First-principles data

The band of the bend of OH bonded to Si (mixed with the Si-O stretch of OH bonded to Si; motion of the slab's own bonds; the lower in wavenumber of 2 such; 4 modes per cell) at the reacting site before the step Ge-O-H* + HfCl4 → Ge-O-HfCl3* + HCl (earlier: GeCl4 binds at O-H and loses Cl as HCl, then H2O replaces the grafted group's Cl with OH, releasing HCl (three times)) on α-cristobalite SiO2(101) with 4.9 single silanols per nm² (1.6 nm² cell) was studied in PBEsol (remark: such values missed their lab check in r2SCAN+rVV10), where its harmonic wavenumber (intensity-weighted mean) equals 978 cm-1.